First-principles data

According to r2SCAN meta-GGA, L12 Fe3Ga (space group No. 221) has a states at the Fermi level of 0.39 per eV per atom. At the r2SCAN+rVV10 level, La6NiTe2 (space group No. 189) shows a states at the Fermi level of 0.97 per eV per atom.